| formula | system | method | remark | log10 of the reaction rate per free site (s⁻¹) from the gas phase at 1 Torr and 100 °C | log10 of the reaction rate per free site (s⁻¹) from the gas phase at 1 Torr and 200 °C | log10 of the reaction rate per free site (s⁻¹) from the gas phase at 1 Torr and 300 °C | log10 of the reaction rate per free site (s⁻¹) from the gas phase at 1 Torr and 400 °C | base-10 logarithm of the forward reaction rate constant (s⁻¹) from the adsorbed complex at 100 °C | base-10 logarithm of the forward reaction rate constant (s⁻¹) from the adsorbed complex at 200 °C |
|---|---|---|---|---|---|---|---|---|---|
| Si(100)-(2×1), with one H on each dimer atom | reaction Si-H* + AlMe2Cl → Si-AlMeCl* + CH4 (ligand exchange on a hydrogen-ended surface), 1.18 nm² cell | transition-state theory on r2SCAN+rVV10 | not checked against measurements | -7.2 | -5.6 | -4.5 | -3.8 | -2.7 | 0.4 |